DFT results

compound & space group & functional & spontaneous polarisation [μC cm⁻²] \\
\hline
KCuF$_4$ (potassium copper fluoride) & Cmc2$_1$ & r²SCAN+rVV10, at 0 K, by one route & 3.9 \\